Computed values

Task: estimate the HSE06 result for the point defect Al_W in 2H-WSe₂.
Answer: distance between Al and its nearest neighbor Se in the 0 charge state 2.52 angstrom, displacement of Al from the lattice site in charge state 0 0.05 angstrom, distance between Al and its nearest neighbor Se in the -2 charge state 2.49 angstrom and displacement of Al from the lattice site in charge state -2 0.05 angstrom

Q: What does r2SCAN+rVV10 give for the point defect Alᵢ in wurtzite CdSe (P6₃mc, No. 186) (remark: the guest may have taken a host atom's site; this charge state isn't settled)?
A: The distance between Al and its nearest neighbor Se in the +3 charge state is 2.39 angstrom and the distance between Al and its nearest neighbor Se in the +1 charge state is 2.41 angstrom.